DFT results

MgZrN₂ in R3̄m, #166 / PET-OMat-S+D3(BJ) (machine-learned potential) / formation energy -1.58 eV per atom
MgZnO2 in Pmc21 / PBEsol / formation energy -2.11 eV per atom
HfTiCl8 in P2 / PBE (remark: doubtful: it includes the strain energy of another functional's geometry) / formation energy -1.76 eV per atom
Rh₃Cu₃In₂ in R3̄m, #166 / SevenNet-l3i5 (machine-learned potential) / formation energy -0.08 eV per atom